monoclinic AlB2P2As (space group P21), neutral As_P defect (next to 4 B), 48-atom supercell | DFT-r2SCAN | average outward breathing displacement of the defect's nearest neighbours 0.077 Å | greatest distance moved by any host atom 0.084 Å
Cu2Sb2S5, sheet | DFT (LDA) | electronic density of states near the Fermi level (within about 0.4 eV) 0.559 states/eV per atom
monoclinic MgAgInSe3 (space group Cm) | DFT-HSE06 | calculated band gap Eg 1.21 eV
rhombohedral IrNiSi4 (space group R-3m), Sb_Si defect (4-fold site), 1/16 substitution | OFR2 (remark: doubtful: it includes the strain energy of another functional's geometry) | energy of substitution 1.65 eV
monoclinic Mn4PSbAs2 (space group Cm) | MACE-MPA-0 (machine-learned potential) | S-wave velocity of the polycrystalline material 2.856 km/s | Debye temperature ΘD from the average sound velocity 375.9 K
cubic HfRhCoGa (space group F-43m) | DFT-PBEsol | net magnetic moment μ 0.03 Bohr magnetons per atom
WVS2Se2 (space group P3m1), neutral Se vacancy (site 2 of 4), 36-atom cell, from the pure elements | DFT-r2SCAN (remark: doubtful: it includes the strain energy of another functional's geometry) | formation enthalpy 2.71 eV
Rh5Zn, (101)-oriented film, approx. thickness: 10 Å, orientation: {331} (parent cubic basis), substitution: Co for outermost Rh | DFT (LDA) | WF 4.46 eV
tetragonal In2GaAlSb4 (space group P-4m2), neutral V_Sb defect (next to 2 Ga and 2 In), 32-atom simulation cell, with respect to the elemental phases | DFT-PBEsol (remark: doubtful) | formation enthalpy 2.13 eV
tetragonal ZrV2Ga4 (space group I4/mmm) | DFT-PBEsol | electronic density of states near the Fermi level (within about 0.4 eV) 0.481 states/eV per atom | Voigt–Reuss–Hill shear modulus 98.04 GPa | Young's modulus (Voigt–Reuss–Hill average) 240.6 GPa | stiffness matrix element C11 259.8 GPa | stiffness matrix element C12 125.2 GPa | stiffness matrix element C13 72.78 GPa
orthorhombic CoCuInBi (space group Pmc21), (110) surface plane, 12.9 Å slab | MACE-MPA-0 (machine-learned potential) | surface energy 0.60 J/m²
hexagonal IrZnIn2 (space group P63/mmc) | DFT-PBEsol | volume 18.1 Å³ per atom